We ran DFT (PBEsol) on CoAuCu in P3m1, #156 (under 10 GPa pressure) and found that its near-Fermi-level density of states (DOS, window half-width ≈ 0.2 eV) is 0.916 states/eV per atom and its max. atomic spin moment m_s is 1.636 Bohr magnetons. When α-NiS in P63/mmc (started as P63/mmc) is calculated with RPBE, the near-Fermi-level density of states (DOS, window half-width ≈ 0.2 eV) is 0.685 states/eV per atom and the average band velocity magnitude at E_F is 3.238 10⁵ m/s. We ran MS2 on Ti₂TaVSi₄ in Pmmm, #47 (ε_[010] = +0.75%, uniaxial) and found that its near-Fermi-level density of states (DOS, window half-width ≈ 0.2 eV) is 0.495 states/eV per atom. We ran TPSS on Mg₂AsTe₂ in P6₃/mmc, #194 and found that its near-Fermi-level density of states (DOS, window half-width ≈ 0.2 eV) is 0.728 states/eV per atom.